MEAM (force field) gives triiron aluminide (Fe₃Al) [P6₃/mmc] (at 12 GPa) an enthalpy relative to the Fm-3m structure of 1.84 meV/atom.